Simulation summary

r²SCAN molecular dynamics gives the recoil ejection of O from the surface of α-cristobalite SiO2(101) with 4.9 F per nm² (kick 50° from the outward normal at a random open azimuth to the O atom, which has 2 O-Si bonds to the surface and lies 1.42 Å below the highest atom, 1.63 nm² cell at 0 K, one trajectory after a recoil of 14.05 eV) an oxygen height increase Δh at 136.83 fs of 3.52 Å and an oxygen height increase Δh at 163.83 fs of 4.03 Å.
r²SCAN molecular dynamics gives the recoil ejection of O from the surface of initially bare TiN(100), then modified (N replaced by 2 O: 8.4 per nm²) (kick along the outward normal to the O atom, which has 2 O-Ti bonds to the surface and is outermost, 0.71 nm² cell at 0 K, one trajectory after a recoil of 11.01 eV) an oxygen height increase Δh at 57.23 fs of 3.53 Å.
r²SCAN molecular dynamics gives the recoil ejection of O from the surface of bare monoclinic HfO2(-111) (kick 25° from the outward normal at a random open azimuth to the O atom, which has 2 O-Hf bonds to the surface and is outermost, 1.31 nm² cell at 0 K, one trajectory after a recoil of 11.14 eV) an oxygen height increase Δh at 5.62 fs of 0.56 Å, an oxygen height increase Δh at 11.32 fs of 1.04 Å, an oxygen height increase Δh at 20.02 fs of 1.57 Å, an oxygen height increase Δh at 28.97 fs of 2.03 Å, an oxygen height increase Δh at 40.68 fs of 2.54 Å and an oxygen height increase Δh at 53.57 fs of 3.05 Å.
r²SCAN molecular dynamics gives the recoil ejection of O from the surface of bare α-MoO3(010) (kick along the outward normal to the O atom, which has 1 O-Mo bond to the surface and is outermost, 1.29 nm² cell at 0 K, one trajectory after a recoil of 7.439 eV) an oxygen height increase Δh at 6.2 fs of 0.53 Å, an oxygen height increase Δh at 14.95 fs of 1.05 Å, an oxygen height increase Δh at 28.15 fs of 1.57 Å and an oxygen height increase Δh at 45.93 fs of 2.05 Å.
r²SCAN molecular dynamics gives the recoil ejection of O from the surface of bare α-Al2O3(1-102) (kick along the outward normal to the O atom, which has 3 O-Al bonds to the surface and is outermost, 1.22 nm² cell at 0 K, one trajectory after a recoil of 11.69 eV) an oxygen height increase Δh at 58.03 fs of 3.58 Å and an oxygen height increase Δh at 73.91 fs of 4.08 Å.
r²SCAN molecular dynamics predicts that the recoil ejection of O from the surface of bare MgO(100) (kick 25° from the outward normal at a random open azimuth to the O atom, which has 5 O-Mg bonds to the surface and is outermost, 1.41 nm² cell at 0 K, one trajectory after a recoil of 13.17 eV) has an oxygen height increase Δh at 5.06 fs of 0.57 Å, an oxygen height increase Δh at 9.69 fs of 1.06 Å, an oxygen height increase Δh at 14.81 fs of 1.55 Å, an oxygen height increase Δh at 20.61 fs of 2.04 Å, an oxygen height increase Δh at 27.19 fs of 2.52 Å and an oxygen height increase Δh at 35.82 fs of 3.07 Å.